Computed values

Q: What does r²SCAN give for FeB-type TiSi [Pnma]?
A: The λ is 0.12, the share of the total EPC constant due to the three lowest-frequency phonon branches is 16 %, the T_c is 0.00 K, the superconducting Tc from anisotropic theory is 0.00 K, the electronic specific heat coefficient γ including electron-phonon enhancement is 1.2 mJ/(K² mol of formula units) and the N_↑(E_F) + N_↓(E_F) is 0.23 per eV per atom.

Task: estimate the r²SCAN result for Sr2Ca2In2N [I4_1/amd, No. 141].
Answer: λ 0.24, share of the total EPC constant due to the three lowest-frequency phonon branches 14 %, T_c 0.00 K, superconducting Tc from anisotropic theory 0.00 K, electronic specific heat coefficient γ including electron-phonon enhancement 5.7 mJ/(K² mol of formula units) and N_↑(E_F) + N_↓(E_F) 0.28 per eV per atom

Task: estimate the r²SCAN result for TbNiAl2 [Cmcm, No. 63].
Answer: λ 0.27, share of the total EPC constant due to the three lowest-frequency phonon branches 25 %, superconducting critical temperature T_c in the absence of 4f moments 0.00 K, anisotropic-gap critical temperature with the 4f electrons treated as non-magnetic 0.00 K, electronic specific heat coefficient γ including electron-phonon enhancement 4.7 mJ/(K² mol of formula units) and N_↑(E_F) + N_↓(E_F) 0.40 per eV per atom

Q: What does PBEsol with spin–orbit coupling give for Ca2Au6Ge3 [P-62m, No. 189]?
A: The λ is 0.67, the share of the total EPC constant due to the three lowest-frequency phonon branches is 27 %, the T_c is 1.6 K, the superconducting Tc from anisotropic theory is 1.6 K, the Tc (McMillan) is 1.8 K and the superconducting transition temperature from the Allen–Dynes formula is 1.9 K.

Task: estimate the r²SCAN result for Hf5Si3 [P6_3/mcm, No. 193].
Answer: λ 0.28, share of the total EPC constant due to the three lowest-frequency phonon branches 8 %, T_c 0.00 K, superconducting Tc from anisotropic theory 0.00 K, electronic specific heat coefficient γ including electron-phonon enhancement 8.5 mJ/(K² mol of formula units) and N_↑(E_F) + N_↓(E_F) 0.35 per eV per atom

Measurements on Pb (Fm-3m) find an electron–phonon coupling constant of 1.55 (fcc) and a superconducting temperature of 7.2 K (bulk).
Task: estimate the PBEsol with spin–orbit coupling result for fcc metallic lead.
Answer: λ 1.57, T_c 6.5 K, superconducting Tc from anisotropic theory 6.6 K, Tc (McMillan) 6.1 K, superconducting transition temperature from the Allen–Dynes formula 6.7 K and superconducting gap parameter Δ 1.2 meV

Q: What does PBEsol with spin–orbit coupling give for SrGaSn [P6_3/mmc, No. 194]?
A: The λ is 0.19, the share of the total EPC constant due to the three lowest-frequency phonon branches is 26 %, the T_c is 0.00 K, the superconducting Tc from anisotropic theory is 0.00 K, the electronic specific heat coefficient γ including electron-phonon enhancement is 1.5 mJ/(K² mol of formula units) and the N_↑(E_F) + N_↓(E_F) is 0.18 per eV per atom.

Task: estimate the PBEsol with spin–orbit coupling result for Pt5SnP [P4/mmm, No. 123].
Answer: λ 0.44, share of the total EPC constant due to the three lowest-frequency phonon branches 38 %, T_c 0.30 K, superconducting Tc from anisotropic theory 0.31 K, Tc (McMillan) 0.37 K and superconducting transition temperature from the Allen–Dynes formula 0.37 K

When PtSi (B31, Pnma) is measured, the superconducting temperature is 0.88 K.
Task: estimate the PBEsol with spin–orbit coupling result for platinum monosilicide [Cmcm, No. 63].
Answer: λ 0.20, share of the total EPC constant due to the three lowest-frequency phonon branches 61 %, T_c 0.00 K, superconducting Tc from anisotropic theory 0.00 K, electronic specific heat coefficient γ including electron-phonon enhancement 1.0 mJ/(K² mol of formula units) and N_↑(E_F) + N_↓(E_F) 0.18 per eV per atom

Q: What does r²SCAN give for NiAs-type aluminium phosphide [P6_3/mmc, No. 194]?
A: The λ is 0.28, the share of the total EPC constant due to the three lowest-frequency phonon branches is 35 %, the T_c is 0.00 K, the superconducting Tc from anisotropic theory is 0.00 K, the electronic specific heat coefficient γ including electron-phonon enhancement is 0.52 mJ/(K² mol of formula units) and the N_↑(E_F) + N_↓(E_F) is 0.09 per eV per atom.

Q: What does r²SCAN give for ScGe [I41/amd]?
A: The λ is 0.42, the share of the total EPC constant due to the three lowest-frequency phonon branches is 21 %, the T_c is 0.50 K, the superconducting Tc from anisotropic theory is 0.77 K, the Tc (McMillan) is 0.58 K and the superconducting transition temperature from the Allen–Dynes formula is 0.59 K.

Q: What does r²SCAN give for spinel CuZr2S4?
A: The λ is 0.49, the share of the total EPC constant due to the three lowest-frequency phonon branches is 17 %, the T_c is 1.2 K, the superconducting Tc from anisotropic theory is 1.3 K, the Tc (McMillan) is 1.4 K and the superconducting transition temperature from the Allen–Dynes formula is 1.4 K.